Computed values

## YLuV2O8 [I-4]
HSE06 hybrid DFT results
remark: doubtful: it includes the strain energy of another functional's geometry
energy of mixing from YVO4 and LuVO4 in the I41/a structure: 0.628 meV/atom